Crystal; Method; C-F internuclear distance to the outgoing ligand in the undissociated reactant [Å]; Total WMBO to the leaving ligand; Relaxed bond force constant k_relaxed for the bond that dissociates [N/m]; Bader charge of the leaving ligand in the reactant [e]; De to unrelaxed fragments [kJ mol⁻¹]
gas-phase reaction CFCl3 → CCl3 + F; PBE0-D3(BJ); 1.334; 0.91; 527; -0.64; 455
the gas-phase reaction CHF3 → CHF2 + F; PBE0-D3(BJ); 1.332; 0.91; 573; -0.66; 532